compound; system; theory; remark; result
gaseous Ta(NtBu)Cl; name: (tert-butylimido)chlorotantalum; ωB97M-V//ωB97X-D3(BJ); spin-contaminated; ΔE_elec(triplet − singlet) 0.18 eV
gaseous RuOCl3⁻; singlet, anion of: trichlorooxoruthenium; ωB97M-V//ωB97X-D3(BJ); -; ΔE_elec(triplet − singlet) 0.56 eV
gaseous IrO2F; name: fluorodioxoiridium; ωB97M-V//ωB97X-D3(BJ); -; ΔE_elec(triplet − singlet) 0.32 eV
gaseous Pd(hfac)⁺; singlet, cation of: (hexafluoroacetylacetonato)palladium; B2GP-PLYP-D3(BJ)//ωB97X-D3(BJ); -; ΔE_elec(triplet − singlet) 0.42 eV
gaseous MoCpH(CO)2; name: dicarbonyl(cyclopentadienyl)hydridomolybdenum; B2GP-PLYP-D3(BJ)//ωB97X-D3(BJ); a ground state's spin is unsure; ΔE_elec(triplet − singlet) 0.32 eV
gaseous Sc(SH)2⁻; singlet, anion of: bis(sulfanyl)scandium; PBE0-D3(BJ)//ωB97X-D3(BJ); -; ΔE_elec(triplet − singlet) 0.20 eV
gaseous IrO(OH)2⁺; singlet, cation of: dihydroxooxoiridium; ωB97M-V//ωB97X-D3(BJ); -; ΔE_elec(triplet − singlet) 0.36 eV
gaseous Zr(OMe)2; name: dimethoxozirconium; B2GP-PLYP-D3(BJ)//ωB97X-D3(BJ); a ground state's spin is unsure; ΔE_elec(triplet − singlet) 0.01 eV
gaseous IrO2Cl2⁺; singlet, cation of: dichlorodioxoiridium; ωB97M-V//ωB97X-D3(BJ); -; ΔE_elec(triplet − singlet) 0.42 eV
gaseous MoCp2Br⁺; singlet, cation of: bromobis(cyclopentadienyl)molybdenum; B2GP-PLYP-D3(BJ)//ωB97X-D3(BJ); a ground state's spin is unsure; ΔE_elec(triplet − singlet) 0.22 eV
gaseous Pd(O2CH)⁺; singlet, cation of: (formato)palladium; ωB97M-V//ωB97X-D3(BJ); -; ΔE_elec(triplet − singlet) 0.33 eV
gaseous La(OMe)2⁻; singlet, anion of: dimethoxolanthanum; r2SCAN-D4//ωB97X-D3(BJ); -; ΔE_elec(triplet − singlet) 0.23 eV
gaseous RuOCl2; name: dichlorooxoruthenium; r2SCAN-D4//ωB97X-D3(BJ); a ground state's spin is unsure; ΔE_elec(triplet − singlet) -0.03 eV
gaseous IrMeCl3⁺; singlet, cation of: trichloro(methyl)iridium; B2GP-PLYP-D3(BJ)//ωB97X-D3(BJ); -; ΔE_elec(triplet − singlet) 0.43 eV
gaseous Ta(NtBu)(NEtMe); name: (tert-butylimido)(ethylmethylamido)tantalum; ωB97M-V//ωB97X-D3(BJ); -; ΔE_elec(triplet − singlet) 0.50 eV
gaseous Zr(NMe2)3⁻; singlet, anion of: tris(dimethylamido)zirconium; B2GP-PLYP-D3(BJ)//ωB97X-D3(BJ); more diffuse functions might bind the anion more; ΔE_elec(triplet − singlet) 0.66 eV
gaseous SbFBr⁻; singlet, anion of: bromofluoroantimony; ωB97M-V//ωB97X-D3(BJ); a ground state's spin is unsure; ΔE_elec(triplet − singlet) 0.08 eV
gaseous RhI4⁻; singlet, anion of: rhodium tetraiodide; ωB97M-V//ωB97X-D3(BJ); a ground state's spin is unsure; ΔE_elec(triplet − singlet) 0.07 eV
gaseous MoO2(OiPr)⁻; singlet, anion of: isopropoxodioxomolybdenum; r2SCAN-D4//ωB97X-D3(BJ); -; ΔE_elec(triplet − singlet) 0.17 eV
gaseous HfClBr; name: bromochlorohafnium; B2GP-PLYP-D3(BJ)//ωB97X-D3(BJ); -; ΔE_elec(triplet − singlet) 0.36 eV
gaseous RhS2⁻; singlet, anion of: rhodium disulfide; r2SCAN-D4//ωB97X-D3(BJ); "a ground state's spin is unsure; lacks the spin-orbit correction"; "ΔE_elec(triplet − singlet) 0.02 eV; ΔEel (quintet − singlet) 0.45 eV"
gaseous Ru(allyl)(CO)⁻; singlet, anion of: (allyl)(carbonyl)ruthenium; B2GP-PLYP-D3(BJ)//ωB97X-D3(BJ); a ground state's spin is unsure; ΔE_elec(triplet − singlet) 0.50 eV
gaseous ZrMeCl2⁻; singlet, anion of: dichloro(methyl)zirconium; r2SCAN-D4//ωB97X-D3(BJ); a ground state's spin is unsure; ΔE_elec(triplet − singlet) 0.03 eV
gaseous MoO2(OEt)⁻; singlet, anion of: ethoxodioxomolybdenum; r2SCAN-D4//ωB97X-D3(BJ); -; ΔE_elec(triplet − singlet) 0.17 eV
gaseous Ir(OAc)2⁻; singlet, anion of: bis(acetato)iridium; B2GP-PLYP-D3(BJ)//ωB97X-D3(BJ); -; ΔE_elec(triplet − singlet) 0.24 eV
gaseous HfCp2Br⁻; singlet, anion of: bromobis(cyclopentadienyl)hafnium; B2GP-PLYP-D3(BJ)//ωB97X-D3(BJ); -; ΔE_elec(triplet − singlet) 0.28 eV
gaseous Rh(PMe3)⁻; singlet, anion of: (trimethylphosphine)rhodium; r2SCAN-D4//ωB97X-D3(BJ); "more diffuse functions might bind the anion more; the ion is at best metastable"; ΔE_elec(triplet − singlet) 0.33 eV
gaseous AuBr2⁺; singlet, rearranged, cation of: gold dibromide; PBE0-D3(BJ)//ωB97X-D3(BJ); "a ground state's spin is unsure; the ion may have a lower form"; ΔE_elec(triplet − singlet) 0.03 eV
gaseous WO(NMe2)⁺; singlet, cation of: (dimethylamido)oxotungsten; r2SCAN-D4//ωB97X-D3(BJ); a ground state's spin is unsure; ΔE_elec(triplet − singlet) -0.08 eV
gaseous Zr(OtBu)2; name: bis(tert-butoxo)zirconium; PBE0-D3(BJ)//ωB97X-D3(BJ); -; ΔE_elec(triplet − singlet) 0.01 eV
gaseous Rh(NMe2)2⁺; singlet, cation of: bis(dimethylamido)rhodium; PBE0-D3(BJ)//ωB97X-D3(BJ); a ground state's spin is unsure; "ΔE_elec(triplet − singlet) 0.07 eV; ΔEel (quintet − singlet) 0.27 eV"
gaseous Ni(allyl)⁺; singlet, cation of: (allyl)nickel; PBE0-D3(BJ)//ωB97X-D3(BJ); -; ΔE_elec(triplet − singlet) 0.40 eV